Simulation summary

With HSE06 on r2SCAN geometries, we obtain for a Zn atom (neighbours O at 1.90, 1.91, 2.05 and 2.11 Å; nearest metal Ga at 2.69 Å; 1.44 Å from the defect) at an O vacancy (charge +1; the missing O was bonded to 2 Ga and 2 Zn; nearest metals Zn at 1.4 Å, Ga at 1.8 Å, Zn at 2.3 Å, Ga at 2.3 Å and Ga at 3.4 Å) in amorphous In-Ga-Zn oxide (In:Ga:Zn = 1:3:2) (remark: not checked against measurements; a learned potential made the glass; the isotropic part lacks core polarization; this form is never the stable one in HSE06) an isotropic ⁶⁷Zn hyperfine coupling of 60.4 MHz, a principal ⁶⁷Zn hyperfine value (smallest in size) of 50.4 MHz, a principal ⁶⁷Zn hyperfine value (middle in size) of 54.3 MHz and a principal ⁶⁷Zn hyperfine value (largest in size) of 76.5 MHz. Calculations on a C atom (bonded to 2 H, C and Al; one of 3 alike) of intact adsorbed AlEt3 on amorphous HfO2 surface with OH at an areal density of 6.7 nm⁻² (surface concentration Γ = 0.84 nm⁻²) with r2SCAN on r2SCAN+rVV10 geometries (remark: one small patch, and a learned potential made the glass) yield a Bader charge of C (ground state) of -0.61 e, a Bader charge of C (with the core hole, counting its charge) of -1.29 e, an adsorbate's gain of Bader electrons with the core hole (which overstates the charge transfer) of 0.09 and a range of the initial-state C 1s shifts over the like atoms (highest less lowest) of 0.09 eV. Calculations on a single gas-phase pair of neutral Ga and Se atoms (lowest electronic state found, positive when Se carries the partial positive charge) with scalar-relativistic r2SCAN yield a dipole moment (0.6 Å apart) of 0.82 D, a dipole moment (0.7 Å apart) of 0.35 D, a dipole moment (0.8 Å apart) of 0.53 D, a dipole moment (0.9 Å apart) of 0.80 D, a dipole moment (1 Å apart) of 0.74 D and a dipole moment (1.1 Å apart) of 0.50 D. Calculations on a Si atom (in SiH3; bonded to 3 H, and to 2 Ni and Si of the surface) of reacted SiH4 (split into SiH3 (on Ni and Si) and H (on Si)) on bare NiSi(010), in the setting Pnma, whose b is the shortest axis (coverage 0.89 per nm²) with PBEsol ΔSCF on r2SCAN+rVV10 geometries (remark: its lab check passed, but had no case like this; the thin slab distorts; the surface is metastable, as it has a lower form; other products may be lower) yield a core-level Si 2p3/2 binding energy (from the Fermi level, calibrated to one measured line) of 100.18 eV and a core-level Si 2p3/2 binding-energy shift (relative to the substrate's own line) of 0.41 eV.